Computed values

crystal	space group	system	theory	remark	result
AuCl	I41/amd	holes	HSE06+SOC	-	Seebeck coefficient at 900 K (doping 1e+18 per cm³) 604 μV/K; Seebeck coefficient at 900 K (doping 1e+19 per cm³) 407 μV/K; Seebeck coefficient at 900 K (doping 1e+20 per cm³) 223 μV/K; Seebeck coefficient at 900 K (doping 1e+21 per cm³) 94 μV/K
GaOCl	Pmmn	at 300 K	r²SCAN+rVV10	-	lattice thermal conductivity within one 100 nm grain (a) 8.4 W/(m K); lattice thermal conductivity within one 100 nm grain (b) 7.8 W/(m K); lattice thermal conductivity within one 100 nm grain (c) 0.63 W/(m K)
Ag2SnSiS4	Pmn21	-	DFT-r2SCAN	signs depend on the cell's orientation	piezoelectric stress coefficient (e15) 0.14 C/m²; piezoelectric stress coefficient (e24) -0.22 C/m²; piezoelectric stress coefficient (e31) 0.01 C/m²; piezoelectric stress coefficient (e32) -0.14 C/m²; piezoelectric stress coefficient (e33) 0.45 C/m²
Pb2O3	P21/c	electrons	r²SCAN+SOC	-	Seebeck coefficient at 300 K (doping 1e+18 per cm³) -615 μV/K; Seebeck coefficient at 300 K (doping 1e+19 per cm³) -417 μV/K; Seebeck coefficient at 300 K (doping 1e+20 per cm³) -223 μV/K; Seebeck coefficient at 300 K (doping 1e+21 per cm³) -58 μV/K
Zr2Pt2InSb	I-42d	-	DFT-r2SCAN	-	static permittivity 20.5
V3Si2O8	Pc	-	r²SCAN+U and HSE06	-	largest shear thickness coupling k2 4.5 %; largest clamped film e31f 1.16 C/m²; largest harvesting figure 8.4 GPa
Y3AlC	Pm-3m	free carriers (electrons)	HSE06+SOC	-	highest power factor over relaxation time (300 K) 3.3 ×10¹⁰ W/(m K² s); highest power factor over relaxation time (600 K) 12 ×10¹⁰ W/(m K² s); highest power factor over relaxation time (900 K) 22 ×10¹⁰ W/(m K² s)
huntite-type TmAl3(BO3)4	-	free carriers (electrons)	r²SCAN+SOC	-	Seebeck coefficient at 600 K (doping 1e+18 per cm³) -759 μV/K; Seebeck coefficient at 600 K (doping 1e+19 per cm³) -560 μV/K; Seebeck coefficient at 600 K (doping 1e+20 per cm³) -362 μV/K; Seebeck coefficient at 600 K (doping 1e+21 per cm³) -164 μV/K
SrV2(P2O7)2	P-1	at 300 K	r²SCAN+U	-	frequency below which heat is carried in 100 nm grains (50%) 98 cm-1; frequency below which heat is carried in 100 nm grains (90%) 350 cm-1
gudmundite (FeSbS)	-	at T = 300 K	DFT-r2SCAN	-	lattice thermal conductivity 17 W/(m K); isotopically pure lattice thermal conductivity 17 W/(m K); lattice thermal conductivity in 100 nm grains 7.4 W/(m K); lattice thermal diffusivity 7.5 mm²/s; isochoric heat capacity 2.21 MJ/(m³ K); heat capacity weighted anharmonic linewidth percent of frequency 0.42
K3SbS4	I-43m	-	r²SCAN+rVV10 and r²SCAN	-	strongest Raman line 345 cm-1; strongest Raman line percent of area 58; strongest Raman line efficiency 1300 ×10⁻⁹ per cm per sr; total Raman efficiency 2300 ×10⁻⁹ per cm per sr; mean electronic permittivity 3.80
Ca3TeS2	P-3m1	-	HSE06+SOC	-	undoped conductivity over relaxation time (900 K) 0.00016 ×10¹⁸ per Ω m s
BaIn2P2	P2_1/m	at T = 300 K	r²SCAN+rVV10	-	frequency below which heat is carried (50%) 43 cm-1; frequency below which heat is carried (90%) 100 cm-1
SrPd3Ag2	P6/mmm	-	DFT-r2SCAN	-	plasma energy 4.4 eV; root mean square Fermi speed 0.65 ×10⁶ m/s; states of both spins at Fermi level 0.34 per eV per atom; electron phonon coupling lambda 0.23; transport electron phonon coupling 0.20; phonon energy below which half of the transport coupling lies 7.5 meV
Ba2MgAsP	Cmc21	at 300 K	r²SCAN+rVV10	-	frequency below which heat is carried (50%) 37 cm-1; frequency below which heat is carried (90%) 134 cm-1
AlGeS	R-3m	at 300 K	r²SCAN+rVV10	-	lattice thermal conductivity 24 W/(m K); isotopically pure lattice thermal conductivity 25 W/(m K); lattice thermal conductivity in 100 nm grains 11 W/(m K); lattice thermal diffusivity 14 mm²/s; isochoric heat capacity 1.64 MJ/(m³ K); heat capacity weighted anharmonic linewidth percent of frequency 0.60
BiMg2IrO8	Cmmm	at T = 300 K	DFT-r2SCAN	-	cubic forces at classical thermal displacements percent of harmonic 14; four phonon percent of heat carrying phonons scattering 6; tunnelling percent of conductivity 2
Sr4BiPO	I4mm	-	r²SCAN and r²SCAN+rVV10	signs depend on the cell's orientation	electrons' part of the Pockels coefficient (r13) 0.46 pm/V; electrons' part of the Pockels coefficient (r33) -0.80 pm/V; electrons' part of the Pockels coefficient (r51) 0.49 pm/V
Ag2NiMnO4	P2/m	-	r²SCAN+U	without LO-TO splitting	top optical phonon 639 cm⁻¹
Sr3Fe2MoO9	C2/m	-	r²SCAN+U and PBEsol+U	-	highest polar longitudinal frequency 804 cm-1
AgPdF6	Cc	-	r²SCAN and HSE06	-	elastic constant (C44) 29.9 GPa; elastic constant (C55) 16.4 GPa; elastic constant (C66) 14.4 GPa; elastic constant (C15) 6.9 GPa; elastic constant (C25) -7.1 GPa; elastic constant (C35) 3.8 GPa
HoScS3	Pnma	at T = 600 K	DFT-r2SCAN	-	lattice thermal conductivity within one 100 nm grain (a) 1.0 W/(m K); lattice thermal conductivity within one 100 nm grain (b) 1.1 W/(m K); lattice thermal conductivity within one 100 nm grain (c) 0.90 W/(m K)
BaAgSeF	P4/nmm	valence-band holes	r²SCAN+SOC	-	Seebeck coefficient at 900 K (doping 1e+18 per cm³) 688 μV/K; Seebeck coefficient at 900 K (doping 1e+19 per cm³) 490 μV/K; Seebeck coefficient at 900 K (doping 1e+20 per cm³) 296 μV/K; Seebeck coefficient at 900 K (doping 1e+21 per cm³) 123 μV/K
TiO2-II	-	-	DFT-r2SCAN	-	Frohlich binding (hole) 225 meV; Frohlich binding (electron) 235 meV